First-principles data

When the (1 1 0) facet of ordered GeS$_{0.5}$Te$_{0.5}$ (P2$_{1}$/m) (thickness t = 9.9 Å) is calculated with DFT-HSE06, the E$_{surf}$ is 0.21 J m⁻².